DFT results

tantalum telluride (Ta2Te5) in No. 11
functional: r2SCAN+rVV10
net spin moment: 0.00 μ_B/atom